Relaxed structures from a DFT study of the gas-phase protolysis PtF6 + HI → PtF5I + HF

They can include metastable forms and fragments. Learned potentials proposed many of the starting structures.

An intermediate (6 F, 1 H, 1 I and 1 Pt atoms, triplet), relaxed in ωB97X-D3(BJ):
9
pbc="F F F"
Pt -0.004 0.207 -0.236
F 0.72 -0.404 1.515
F 0.448 1.952 0.252
F -1.68 0.541 0.722
F -0.739 0.751 -1.885
F 1.602 -0.312 -1.17
F -0.201 -1.794 -0.92
I -0.835 0.701 3.028
H 0.687 -1.641 -1.307

The reactants' complex (6 F, 1 H, 1 I and 1 Pt atoms, triplet), relaxed in ωB97X-D3(BJ):
9
pbc="F F F"
Pt -0.082 0.837 -0.311
F 1.559 0.27 0.469
F 0.439 2.639 -0.259
F -0.768 0.95 1.421
F -1.702 1.341 -1.044
F 0.694 0.652 -1.988
F -0.617 -1.086 -0.343
I 0.822 -2.256 1.147
H -0.347 -3.348 0.908
